[transition-state theory on r2SCAN+rVV10] a single Nb adatom on bare CoSi2(111), ending in a Si-Co-Si trilayer (remark: this method missed its lab check on barriers): surface-diffusion hop rate per path, lowest-barrier direction, 25 °C = 3.7e-27 s⁻¹, surface-diffusion hop rate per path, lowest-barrier direction, 100 °C = 2.8e-19 s⁻¹, surface-diffusion hop rate per path, lowest-barrier direction, 250 °C = 2.8e-10 s⁻¹, surface-diffusion hop rate per path, lowest-barrier direction, 400 °C = 2.7e-05 s⁻¹
[DFT-PBEsol] migration of copper in the plane of the coincidence interface between Al(111) and the Ti-terminated (111) face of TiN, matched at 13:12 surface cells, rotated by 16.1°, TiN strained by -1.7% and -1.7% (remark: the same calculation in r2SCAN missed its lab check; an idealized interface): energy of the segregated solute minus that at its most stable site in bulk Al = -0.16 eV
[DFT-r2SCAN] α-Al2O3 in R-3c, W on Al's site, net spin 0 μB at charge +3 and 1 μB at charge +2 (remark: a lower state was found; such values missed their lab check): relaxation energy in charge state +3, from the equilibrium geometry of charge state +2 = 1.15 eV, Huang-Rhys parameter for charge state +3, from the relaxed geometry of charge state +2 = 15, energy of the effective phonon mode at charge +3, 1D configuration coordinate for the +3/+2 transition = 69 meV, relaxation energy in charge state +2, from the equilibrium geometry of charge state +3 = 1.16 eV, Huang-Rhys parameter for charge state +2, from the relaxed geometry of charge state +3 = 15, energy of the effective phonon mode at charge +2, 1D configuration coordinate for the +3/+2 transition = 68 meV
[PBEsol at r2SCAN's lattice] diamond cubic Si in Fd-3m, interstitial Na, charge +1, Td symmetry (remark: may depend on the cell's size and k-points): ⟨d(Na–Si)⟩ over 4 Si neighbors of the defect Na = 2.513 Å